Simulation summary

glassy In$_{2}$O$_{3}$, O atom (bonded to 5 In; to 4 In without the defect; 2.51 Å from the defect) at an O vacancy holding one H (charge +1; as H on metal; the missing O was bonded to 4 In; nearest metals In at 1.8 Å, In at 2.6 Å, In at 2.6 Å, In at 3.6 Å and In at 3.6 Å) by r2SCAN (remark: not checked against measurements; a learned potential made the glass; includes a lasting rearrangement of the glass; without the cell's charged background, about 0.2 eV higher per unit of positive charge; with the core hole its sign may differ) => O 1s BE shift (initial state only) vs. mean O BE of the defect-free film -0.17 eV, initial-state chemical shift of the O 1s XPS binding energy from the same atom's defect-free value 0.55 eV
product complex (PC) for the silylation ZrCl$_{4}$(g) + SiHCl$_{3}$(g) → Zr(SiCl$_{3}$)Cl$_{3}$(g) + HCl(g), singlet by ωB97X-D3(BJ) => H–Cl distance (bond formed in the reaction) 1.30 Å, Mayer bond order of the new H–Cl bond made by the reaction 0.89
β-Si$_{3}$N$_{4}$(0001) with surface densities of 6.0 nm⁻² for NH$_{2}$ and 6.0 nm⁻² for NH, band of the torsion of CH3 bonded to N (mixed with the torsion of CH3 bonded to C; 2 modes per cell) at the reacting site after the step N-H* + Hf(NEtMe)4 → N-Hf(NEtMe)3* + HNEtMe, 1.5 nm² cell by r²SCAN+rVV10 (remark: such values missed their lab check in r2SCAN+rVV10; the product may have lower forms; less sure, as it couples to atoms that were held) => intensity-weighted harmonic frequency ΣI_iω_i/ΣI_i 322 cm⁻¹, harmonic vibrational frequency upon H-to-D isotopic substitution 271 cm⁻¹
H segregated at the Σ9 (221)[1$\bar{1}$0] symmetric tilt grain boundary in fcc Cu, one solute atom per 0.77 nm² by PBEsol (remark: the same calculation in r2SCAN missed its lab check) => minimum segregation energy over all sites, relative to an interstitial site in bulk Cu (negative if bound) -0.18 eV
o-hafnium(IV) oxide (space group Pca2$_{1}$, No. 29), interstitial S (S$_\text{i}$) diffusion, path: the lowest for long-range travel along one line, charge +2 by r2SCAN (remark: not checked against measurements) => migration barrier 1.01 eV
an isolated pair of neutral Li and Pt atoms, lowest electronic state found, relative to the separate atoms by scalar-relativistic CCSD(T) (remark: not checked against measurements; lacks spin-orbit coupling, which matters here) => energy relative to the separated atoms at R = 1.3 Å 5.319 eV, energy relative to the separated atoms at R = 1.4 Å 2.751 eV, energy relative to the separated atoms at R = 1.5 Å 1.061 eV, energy relative to the separated atoms at R = 1.6 Å -0.145 eV, energy relative to the separated atoms at R = 1.8 Å -2.033 eV
pristine W(100), one impact of a neutral 25 eV He atom, incident along the normal, on a line that passes 1.29 Å from W at the top and 1.64 Å from W at the top, slab at 0 K, depths below the host's highest atom, negative above it by r²SCAN molecular dynamics (remark: one trajectory, not a mean) => projectile nearest-neighbour distance after 12.5 fs 1.35 Å, projectile nearest-neighbour distance after 15.2 fs 1.22 Å, projectile nearest-neighbour distance after 27.4 fs 1.40 Å, projectile nearest-neighbour distance after 37.4 fs 1.10 Å, projectile nearest-neighbour distance after 38.9 fs 1.32 Å, projectile nearest-neighbour distance after 50 fs 1.21 Å
gas-phase reaction SiH2Me2 + H2O → SiHMe2(OH) + H2 by transition-state theory on CCSD(T)//PBE0-D3(BJ) (remark: not checked against measurements; the barrier from the reactants' complex may be much higher) => log10(k$_{obs}$/s⁻¹) under pseudo-first-order conditions, 100 Pa co-reactant, 200 °C -14.6, log10(k$_{obs}$/s⁻¹) under pseudo-first-order conditions, 100 Pa co-reactant, 300 °C -11.6, log10(k$_{obs}$/s⁻¹) under pseudo-first-order conditions, 100 Pa co-reactant, 400 °C -9.4
the gas-phase reaction MoO2(NEt2)2 → MoO2(NEt2) + NEt2 by ωB97M-V//PBE0-D3(BJ) (remark: not checked against measurements) => bond dissociation energy at 298 K (as an enthalpy) 316.2 kJ/mol, ΔG (298 K, 1 bar) 253 kJ/mol, ΔG (500 K, 1 bar) 209 kJ/mol, ΔG (700 K, 1 bar) 166 kJ/mol
amorphous SiO2 with 4.1 OH per nm², band of the O-H stretch of hydrogen-bonded OH bonded to Si (the lower in wavenumber of 2 such; one mode per cell) at the reacting site after the step O-SiHCl2* + H2O → O-SiHCl(OH)* + HCl (earlier: SiHCl3 binds at O-H and loses Cl as HCl), 1.5 nm² cell by rev-vdW-DF2 (remark: such values missed their lab check in r2SCAN+rVV10; one small patch, and a learned potential made the glass; the product may have lower forms) => wave number (harmonic) 3047 cm⁻¹
shorted metal-ferroelectric-metal structure of Pca2_1 Hf$_{0.5}$Zr$_{0.5}$O$_{2}$(001) with Ti-terminated TiN(111) as top and bottom electrodes, 8 cation planes thick, ordered alloy, rock-salt TiN strained to fit the film, abrupt single-domain model, polarization counted from cubic fluorite, with Ti in place of all the outermost cations at its top interface, polarized toward the top interface by PBEsol on r²SCAN+rVV10 geometries (remark: not checked against measurements; sensitive to spin; the film became distorted at an interface; the reference film became distorted at an interface) => Φ$_{n}$(top interface) − Φ$_{n}$(stoichiometric top interface) 0.14 eV
second transition state in the aqueous cleavage of the Si-Br bond of Si(SiH3)3-Br (a cluster model of silicon after a halogen's etch) by HF, 2 further explicit waters, etchant at 1 mol/L, associative path; at this point: Si-Br breaks and H transfer by ωB97M-V/SMD//B3LYP-D4 => Wiberg bond order between the central Si and the leaving Br 0.09, intrinsic atomic orbital (IAO) charge on the Si center 0.48 e, leaving Br atom charge (IAO) -0.81 e
amorphous In-Ga-Zn oxide (In:Ga:Zn = 3:1:1), O atom (neighbours In at 2.02 Å (which has 5 O), In at 2.06 Å (6 O), In at 2.09 Å (6 O)), defect-free, quenched sample 4, 1 eV broadening, energy scale calibrated to ZnO's measured peak by r²SCAN with a full core hole (remark: not checked against measurements; a learned potential made the glass) => peak absorption cross section at the oxygen K edge (1st peak out of 3) 1.04 Mb, O K-edge XAS peak cross-section (peak 2 of 3) 0.57 Mb, maximum cross-section of the 3rd of 3 peaks in the O K-edge absorption spectrum 0.58 Mb
the aqueous oxidation of the Ge-Si bond of GeH(SiH3)(OH)-SiH3 (a cluster model of SiGe) by H2O2, 3 further explicit waters, etchant at 1 mol/L, multistep oxidation by ωB97M-V/SMD//B3LYP-D4 (remark: this method missed its lab check; ωB97M-V's barriers for Ge and SiGe are far above those from measured etch rates) => Δ‡G at 25 °C (greatest increase from the reactants or any preceding local minimum) 87.0 kJ/mol, base-10 logarithm of the per-bond Eyring rate in s⁻¹ at 25 °C and an etchant concentration of 1 mol L⁻¹ -2.5, log10 k$_{Eyring}$ (second order, per bond, k in L mol⁻¹ s⁻¹, dilute limit, 25 °C) -2.5
indium monoantimonide (space group F$\bar{4}$3m, No. 216), in tension along [111], other stresses relaxed by r2SCAN (remark: not checked against measurements) => engineering tensile strain at peak stress 17.5 %
gas-phase dissociation Hacac → acac + H, parent molecule: acetylacetone (enol), acac: the neutral radical of the acetylacetonato ligand by PBE0-D3(BJ)//ωB97X-D3(BJ) (remark: not checked against measurements) => BDE(0 K) 4.00 eV
hydrogen interstitial defect in amorphous In-Ga-Zn oxide of metal composition In:Ga:Zn = 1:1:2, charge -1, as a hydroxyl whose O is bonded to Zn at 1.97 Å, Ga at 2.17 Å, In at 2.22 Å, with the next O 1.63 Å from H by r2SCAN (remark: a learned potential made the glass; this method's wavenumbers just missed their lab check) => harmonic O-H stretching frequency 2984 cm⁻¹, O–H bond distance 1.000 Å, Bader atomic charge of H 0.62 e
gas-phase reaction Y(OEt)3 → Y(OH)(OEt)2 + C2H4 by r²SCAN-D4//PBE0-D3(BJ) (remark: not checked against measurements) => enthalpy of activation at 298 K (one step) 266.1 kJ/mol
bare Si(100), with buckled dimers (p(2×2)) versus amorphous Si2N2O with 1.7 NH2, 3.4 OH and 3.4 NH per nm², initial uptake of AsH3 with no inhibitor, precursor at 10 Pa by transition-state theory on rev-vdW-DF2//r²SCAN+rVV10 (no better than guessing on published processes) (remark: this method missed its lab check on sticking probabilities; first steps on ideal surfaces, not a film's selectivity; one patch of a glass that a learned potential made; the limits are for a further step that takes 1 s or no time; the slab has a lower form; this approach missed its lab check on selectivity) => lower bound for the base-10 logarithm of the ratio of uptake rates on clean, unterminated Si versus Si$_{2}$N$_{2}$O at 400 °C 13.4, lower bound for the base-10 logarithm of the ratio of uptake rates on clean, unterminated Si versus Si$_{2}$N$_{2}$O at 500 °C 10.0, lower bound for the base-10 logarithm of the ratio of uptake rates on clean, unterminated Si versus Si$_{2}$N$_{2}$O at 600 °C 7.5, log₁₀ of the bare Si to Si$_{2}$N$_{2}$O uptake-rate ratio at 400 °C (upper limit) 16.4, log₁₀ of the bare Si to Si$_{2}$N$_{2}$O uptake-rate ratio at 500 °C (upper limit) 15.5, log₁₀ of the bare Si to Si$_{2}$N$_{2}$O uptake-rate ratio at 600 °C (upper limit) 13.9
a free-standing (-111) film of 6 cation layers cut from monoclinic (P21/c) HfO2, bare, doped with 1 Be for Hf and 1 O vacancy per 44 Å² cell, dopants in the second cation layer by r²SCAN+rVV10 (remark: not checked against measurements; the k-mesh can miss a band edge) => ionization energy of the surface near the dopants 6.82 eV, ionisation potential of the surface furthest from the dopants 6.84 eV, electron affinity (EA) at the face closest to the dopants 2.84 eV, electron affinity E$_{ea}$ of the film face away from the dopants 2.85 eV, calculated energy gap (counting any surface states) 4.0 eV
dissociation of adsorbed AlF$_{3}$ into adsorbed AlF$_{2}$ and F on Mo(111) by r²SCAN+rVV10//rev-vdW-DF2 (remark: the same calculation in rev-vdW-DF2 missed its lab check) => intrinsic activation energy of the surface step, from the adsorbed reactant 1.03 eV, TS energy vs. gas-phase reactant -2.80 eV
two-step thermal ALD cycle for Ru on Ru(10$\bar{1}$5) (Ru(cymene)(chd) followed by H$_{2}$O), doses: 10 Pa for 2 s then 100 Pa for 10 s, with 5 s purges, chd: 1,3-cyclohexadiene, cymene: p-cymene by a mean-field microkinetic model on optB88-vdW//rev-vdW-DF2 (worse than guessing on published processes) (remark: this model missed its lab check; every site acts as a step edge in the model; the precursor already loosens a ligand as it lands; the model has no sink for the precursor's carbon, so any that stays limits growth; unlimited, CVD-like growth from an endless supply of gas, with solid C favoured) => net per-cycle Ru growth at 300 °C 29000 atoms/nm², net per-cycle Ru growth at 400 °C 6300 atoms/nm²
reaction MoF6(g) + 7 SiH2I2(g) → MoSi2(s) + 3/2 SiF4(g) + 7/2 SiI4(g) + 7 H2(g) by CCSD(T) with measured sublimation enthalpies and rev-vdW-DF2's formation energy of the solid => reaction enthalpy ΔH at T = 298 K -11.17 eV
reduced-density amorphous InGaZnO$_{4}$ (ρ = 5.24 g cm⁻³), O atom (neighbours Zn at 1.92 Å (which has 3 O), Ga at 1.92 Å (4 O), Zn at 1.99 Å (4 O); 2.44 Å from the defect) at an O vacancy holding one H (charge +1; as H on metal; the missing O was bonded to 2 Ga and 1 Zn; nearest metals Ga at 1.8 Å, Ga at 2.1 Å, Zn at 2.7 Å, In at 3.6 Å and In at 3.9 Å) by HSE06 ΔSCF on r²SCAN geometries (remark: not checked against measurements; a learned potential made the glass; without the cell's charged background, about 0.2 eV higher per unit of positive charge) => O 1s core-level shift (CLS) from the mean O binding energy in the pristine film 0.23 eV